Simulation summary

## BaCuH(10-12) surface [P6$_3$/mmc, #194]
r2SCAN meta-GGA results
work function φ: 2.15 eV